crystal  symmetry  case  theory  remark  result
α-GaN  -  S_N–Fe_Ga complex, charge 0, spin 2, about Cs symmetry, nucleus: Ga with 4 N at 1.90 to 1.97 Å, 3.27 Å from the atom with the most spin, mean of 2 alike  PBEsol on HSE06 geometries  -  ⁶⁹Ga quadrupole coupling constant -12.8 MHz; N↑ − N↓ in the atom's Voronoi cell 0.008 electrons
bare Si0.5Ge0.5(100) in the p(2×2) buckled-dimer reconstruction  -  surface Si atom (bonded to Si and Ge, and to 2 O of the adsorbate; 2.8 Å below the adsorbate-free surface's top heavy atom; one of 2 alike) beside reacted O3 (split into 3 × O (on Si)), adsorbed at a surface density of 0.82 × 10¹⁴ per cm²  r²SCAN on r²SCAN+rVV10 geometries  one random arrangement of the alloy; other products may be lower  atoms-in-molecules (AIM) charge on Si in the ground state 1.80 e; QTAIM charge of Si in the presence of the core hole, including the hole's charge 1.15 e
amorphous In-Ga-O with In:Ga = 2:1  -  Ga atom (bonded to 4 O; to 5 O without the defect; 2.30 Å from the defect) at an O vacancy holding one H (charge +1; as H on metal; the missing O was bonded to 2 In and 2 Ga; nearest metals Ga at 1.8 Å, In at 2.2 Å, Ga at 2.3 Å, In at 2.4 Å and Ga at 3.4 Å)  r²SCAN  not checked against measurements; a learned potential made the glass; the structure isn't a minimum in HSE06; without the cell's charged background, about 0.2 eV higher per unit of positive charge; with the core hole its sign may differ  initial-state gallium 1s core-electron binding energy minus its mean value in the film without defects 0.39 eV; ΔEB(Ga 1s, initial state) with respect to the same site in the defect-free cell 0.47 eV
a-InGaZnO4 model prepared by cooling at 3 K/ps  -  O atom (bonded to 2 Ga and 1 Zn; 3.47 Å from the defect) at an O vacancy holding two H (charge +2; as one H on metal and a hydroxyl; the missing O was bonded to 2 In and 2 Zn; nearest metals In at 2.1 Å, In at 2.1 Å, Zn at 2.2 Å, Zn at 2.5 Å and Ga at 3.4 Å)  HSE06 on r²SCAN geometries  such values missed their lab check; a learned potential made the glass  ¹⁷O quadrupole coupling C_Q (eQV_zz/h) 5.04 MHz
Sr,Nb-codoped polar orthorhombic ZrO2 (Pca2₁) with 3.12% Sr and 6.25% Nb on the cation sites  -  0 GPa, Zr29Nb2SrO64 quasirandom supercell, single configuration, single domain, 1-axis on the long axis, 3-axis on the polarization vector as defined from cubic fluorite  HSE  not checked against measurements  d33 -1.6 pm/V; d31 -6.5 pm/V; d32 -2.6 pm/V; d15 -4.4 pm/V; d24 8.7 pm/V; effective piezoelectric coefficient d33,f of a clamped film along c -4.01 pm/V
HfC  Fm-3m  interstitial Au  RPBE on r²SCAN geometries  not checked against measurements; it pushes an atom of C off its site  solution energy of Au relative to bulk Au 7.49 eV
thermal ALD of Cu on Cu(111) from Cu(P(CH3)3)(acac), then (CH3)3CNH2  -  doses: 10 Pa for 2 s then 100 Pa for 10 s, with 5 s purges, acac: acetylacetonate  a mean-field microkinetic model on optB88-vdW//rev-vdW-DF2 (worse than guessing on published processes)  this model missed its lab check; the model has no sink for the precursor's carbon, so any that stays limits growth; no growth of Cu, with solid C favoured; that may be false, as this functional puts deposition too far uphill; not yet steady  net Cu atom uptake per ALD cycle at 300 °C 0.083 atoms/nm²
Zn_6 cluster on Ru(0001) with a 1/4 ML (2×2) O overlayer in hcp hollow sites  -  prior to any reaction with the substrate  r²SCAN+rVV10  this method missed its lab check; a larger cell may hold a lower, longer shape; rests on an intact structure that is metastable against reacting with the surface; the slab's magnetism may be an artefact  energy of the heaped or upright form relative to the flat-lying form 0.57 eV
(101) surface of α-cristobalite SiO2 with a single-silanol density of 4.9 nm⁻²  -  surface O atom (bonded to Si, and to Cu of the adsorbate; 0.4 Å below the adsorbate-free surface's top heavy atom) beside the adsorbed product of the step O-Cu(hfac)* + HCOOH → O-Cu(O2CH)* + Hhfac (earlier: Cu(hfac)2 binds at O-H and loses hfac as Hhfac), adsorbed at a surface density of 0.61 × 10¹⁴ per cm²  HSE06 ΔSCF on r²SCAN+rVV10 geometries  its lab check passed, but had no case like this; the product may have lower forms  O 1s binding energy (referenced to the vacuum level of the adsorbate-free surface, calibrated to one measured line) 536.25 eV; binding energy offset of the oxygen 1s photoemission peak from the substrate's own peak -1.70 eV
monoclinic ZrO2  P21/c  C on O's site next to Y on Zr's site, charge +3, at a 3-fold site of O, C1 symmetry, local vibrational mode: the 2nd highest of 3, mainly a stretch of O-C  PBEsol at r²SCAN's lattice  its lab check passed, but had no case like this  mode frequency (harmonic) 1168 cm⁻¹
S on the N site of a two-Si-coordinated N dangling bond near the interface of Si3N4 on the polar surfaces of GaN  -  2.7 Å from the Ga-face GaN (0001) interface (interface 1) into the amorphous Si3N4  r²SCAN  one site in one model; shallow levels aren't counted  stable charge state q at EF = EV (GaN) 2 e; stable charge state at the CBM of GaN 0.00 e
amorphous mixed oxide of indium, gallium and zinc in the atomic proportions 2:1:1  -  H atom (neighbours In at 1.75 Å (which has 5 O), In at 2.08 Å (5 O); nearest O at 2.25 and 2.56 Å) at interstitial H (charge -1; as H on metal; nearest metals In at 1.8 Å, In at 2.1 Å, In at 2.8 Å, Ga at 3.1 Å and In at 3.2 Å)  r²SCAN  such values missed their lab check, which had only other elements; a learned potential made the glass; usually not the lowest form at this charge  C_Q (e²qQ/h) of ²H 0.065 MHz; asymmetry ηQ of the quadrupole coupling tensor 0.24
MoB  I41/amd  -  LAK  not checked against measurements  ballistic conductance per unit area across the (001) plane 0.582 ×10¹⁵ S/m²; ballistic conductance per unit area across the (100) plane 0.784 ×10¹⁵ S/m²; ballistic conductance per unit area across the (110) plane 0.765 ×10¹⁵ S/m²; ballistic conductance per unit area across the (101) plane 0.780 ×10¹⁵ S/m²; ballistic conductance per unit area across the (111) plane 0.762 ×10¹⁵ S/m²; mean ballistic G/A, averaged over all planes 0.722 ×10¹⁵ S/m²
water-induced Si–O bond rupture in a low-κ organosilicate modeled as a Si(CH3)(OH)2-OSiH3 cluster in aqueous solution  -  extra explicit H2O: 6, medium: pure water, mechanism: associative  B3LYP-D4/C-PCM  this method missed its lab check  free energy difference at 25 °C between the two points that fix the ωB97M-V barrier (upper minus lower) 97.6 kJ/mol
Rh impurity at the bcc-Mo Σ13(510)[001] STGB  -  areal solute density 1/0.76 nm⁻²  r²SCAN  not checked against measurements  segregation energy to the free surface, referenced to a substitutional solute in bulk Mo, without solute migration to another surface site after cleavage (negative favours segregation) -1.70 eV
interstitial H in amorphous In-Ta oxide (In:Ta = 5:1)  -  charge -1, as a hydroxyl whose O is bonded to In at 2.16 Å, Ta at 2.18 Å, with the next O 1.93 Å from H  r²SCAN  a learned potential made the glass; this method's wavenumbers just missed their lab check  harmonic wavenumber of the O–H stretching mode 3508 cm⁻¹; d_O-H 0.974 Å; QB(H) 0.58 e
reconstructed, unterminated β-Si3N4(0001) slab  -  one impact of a neutral 25 eV Ar atom, normal incidence, aimed 0.1 Å from the highest atom (N), path passing 0.10 Å from N at the top and 1.47 Å from Si 0.6 Å below the top, slab at 0 K, depth below the host's highest atom (negative above)  r²SCAN molecular dynamics  one trajectory, not a mean  projectile's kinetic energy 1.2 fs into the simulation 25.00 eV; projectile's kinetic energy 7.1 fs into the simulation 24.77 eV; projectile's kinetic energy 13.1 fs into the simulation 22.86 eV; projectile's kinetic energy 19.7 fs into the simulation 14.59 eV; projectile's kinetic energy 23 fs into the simulation 9.52 eV; projectile's kinetic energy 31.3 fs into the simulation 2.43 eV
ZnO (P63mc) with Pb on 6.25% of the Zn sites (2.6×10²¹ cm⁻³)  -  periodic array of neutral dopants, at the undoped r2SCAN lattice, no spin-orbit coupling  r²SCAN  not checked against measurements; the conduction band edge is ill-defined  doping-induced energy shift of the bottom level of the split CB edge manifold -1.496 eV; spectral weight of the lowest level of the split conduction band edge 12 %; dopant-induced shift of the second-lowest CBM sublevel -1.237 eV; unfolding weight of the second CBM sublevel in order of increasing energy 33 %; change in energy on doping of the third-lowest component of the split conduction band edge 0.964 eV; spectral weight of the third-lowest split conduction-band-edge level 46 %
monoclinic HfO2  -  Cu_i–Ca_Hf complex, lowest-energy configuration for each charge state  r²SCAN  not checked against measurements  relaxation volume for q = +1, EF at the VBM 12.7 Å^3; defect relaxation volume in charge state +1 at EF = E_CBM 13.6 Å^3; ∂E^f/∂ε_biax, (001) plane, tensile ε > 0, q = +1, EF = VBM -219 meV/%; dE^f/dε under [100] uniaxial tension, charge state +1, EF = EV -123 meV/%
atomic Cl adsorbed on Ru/Si-terminated CsCl-type RuSi(110) precovered with 13.4 O per nm²  -  0.97 nm² cell  rev-vdW-DF2  this method missed its lab check on clean surfaces; the surface itself rearranges; the layer rearranges into a higher form than its reference, and a lower one may exist; an adsorbed state may be short-lived; the layer has a lower arrangement that the search missed; may include a further rebuilding of the surface  energy of adsorption (negative = exothermic) -2.92 eV; change in adsorption energy relative to the clean surface (positive = weaker binding) 0.12 eV
monoclinic Ga2O3  -  Zn_Ga–In_Ga complex, charge 0, spin 1/2, on the Ga site with 4 O at a mean 1.84 Å and the Ga site with 6 O at a mean 2.00 Å, about Cs symmetry, nucleus: Ga with 6 O at 1.88 to 2.10 Å, 4.35 Å from the atom with the most spin, mean of 2 alike  DD-PBE0 on HSE06 geometries  the sign means little, as η is near 1  ⁶⁹Ga quadrupole coupling constant -17.5 MHz
2H-AlN  -  H_i–Zr_Al complex, charge -1, Cs symmetry, atom: the defect's H, with 2 Al and 1 Zr as neighbours  r²SCAN  -  on-site IFC along the stiffest principal axis (rest of the lattice fixed) 12.9 eV/Å²; intermediate principal value of the onsite force-constant tensor Φii (all other atoms clamped) 8.47 eV/Å²; smallest eigenvalue of the on-site force-constant matrix with all other atoms held fixed 5.43 eV/Å²; H − D isotopic difference in harmonic zero-point vibrational energy (ZPVE) 83 meV
methylated silica glass (SiCOH) with three Si atoms per methyl group (simulation cell Si30C10O55H30)  -  reaction Si-O + CH3OH → Si-OCH3 + H-O of one molecule with one Si-O bond, local geometry of one site selected for a low transition state: Si–O 1.62 Å, Si–O–Si 122°, 4 O nearest neighbours at the attacked Si, 2 Si at the leaving O  PBE0-D3(BJ) on r²SCAN+rVV10 geometries  the glass is a bond-switching model; a higher saddle may lie on the way  calculated zone-centre energy gap of the cell at the reaction's saddle point 8.08 eV
Os2Al3  I4/mmm, #139  unsupported 1.27-nm-thick nanosheet with (101) faces, made, 21 atomic layers, symmetric Al termination, as-cut d12 = 0.59 Å to the subsurface Al layer  RPBE on rescaled r²SCAN geometries  functionals differ widely on its moments  electronic density of states at the Fermi energy, N(EF) 0.473 states/(eV atom)
HF2⁻ attack, with NH4⁺, on the Si-Si bond of Si(OH)F-Si in water, at an edge site of a ten-atom Si cluster capped with H that models a Si(100) surface  -  3 extra explicit H2O, [preassociated etchant] = 1 M, associative mechanism  ωB97M-V/SMD//B3LYP-D4  this method missed its lab check; the change with temperature is unreliable  free energy of activation ΔG_act (80 °C, max. rise from reactants or any prior minimum) 52.9 kJ/mol; log10 k (Eyring, per bond, k in s⁻¹, 80 °C, 1 M preassociated etchant) 5.0
N-doped InSb (F-43m, 9.0×10²⁰ cm⁻³, 6.25% of Sb sites substituted)  -  without spin-orbit coupling, r2SCAN+rVV10 cell size and shape kept as before doping, periodically spaced neutral dopants  LAK on r²SCAN geometries  not checked against measurements; the doped cell's gap is inverted; the doped cell is a semimetal  doping-induced energy shift of the bottom level of the split CB edge manifold -0.825 eV; spectral weight of the lowest level of the split conduction band edge 66 %; dopant-induced shift of the second-lowest CBM sublevel 1.270 eV; unfolding weight of the second CBM sublevel in order of increasing energy 27 %
the reaction Co(tmeda)Cl2* + B* → Co(tmeda)Cl* + BCl* on Co(0001)  -  tmeda: tetramethylethylenediamine  r²SCAN+rVV10//rev-vdW-DF2  the same calculation in rev-vdW-DF2 missed its lab check; a bond is so stretched that an adsorbate may be little more than its pieces; its magnetic state may differ from rev-vdW-DF2's; the path may not begin at the reactant's pose; only an estimate, as no saddle converged; further bonds break past the saddle  ΔE‡ from the separately adsorbed reactants 1.23 eV
BH* dissociation to B* and H* on the Rh(100) surface  -  -  r²SCAN+rVV10//rev-vdW-DF2  the same calculation in rev-vdW-DF2 missed its lab check; the saddle is mainly another motion than the bond's breaking  reaction barrier measured from the adsorbed reactant 0.00 eV
cubic GaAs  -  N_As–Cu_Ga complex, charge -2, C3v symmetry, atom: the defect's N, with 3 Ga and 1 Cu as neighbours  r²SCAN  -  ωE (stiffest axis, all other atoms clamped) 509 cm⁻¹; second-highest vibrational wavenumber from the single-atom partial Hessian (all other atoms frozen) 509 cm⁻¹; Einstein wavenumber along the softest principal axis (all other atoms fixed) 382 cm⁻¹
T-phase (P4mm) PbTiO3 (001) layer between two grounded Rh (001) contacts  -  16 cation planes thick, ending in TiO2 below and PbO above, fcc Rh strained to fit the film, abrupt single-domain model, polarized toward the top interface, at the interface that the polarization points away from  r²SCAN+rVV10  not checked against measurements  d_int (last cation plane of the film to first plane of the electrode) 2.33 Å; electrode rumpling (first atomic layer) 0.00 Å; electrode Bader charge (half nearest the interface) 2.10 e/nm²; avg. Bader charge, outermost film O -1.11 e; Δz_max of the film's O beyond its outermost cations 0.32 Å
GaP  F-43m  As on Ga's site at the Ga core of the perfect 60° dislocation, Burgers vector 1/2⟨110⟩, line along ⟨110⟩, glide plane (111), core structure: glide set, with a 5/7 ring and a single period, one defect per 15.4 Å of line  HSE06 on r²SCAN geometries  not checked against measurements  equilibrium charge state q at the dislocation core for EF = E_VBM + Eg/2 0.00 e; equilibrium charge state q in the bulk for EF = E_VBM + Eg/2 1 e; charge transition level ε(+2/+1) in the bulk, relative to the VBM 0.80 eV; charge transition level ε(+1/0) in the bulk, relative to the VBM 1.19 eV; charge transition level ε(0/-1) in the bulk, relative to the VBM 2.19 eV
reaction AlCl2* → AlCl* + Cl* on Al-terminated D023-ZrAl3(110)  -  -  RPBE//rev-vdW-DF2  -  reaction barrier measured from the adsorbed reactant 0.23 eV